Calculated properties

LDA gives Al3NP2 (space group P-4m2) a theoretical smallest direct gap of 0.342 eV.

LDA (VWN) predicts that Ba6Se3TeS2 (space group C2/m) (-3% biaxial strain in the (001) plane) has a theoretical band gap of 1.55 eV.